Within LDA, the (0001) surface of MnFe2Ni2 (space group R-3m) (12.0 Å film) is found to have a WF of 4.9 eV.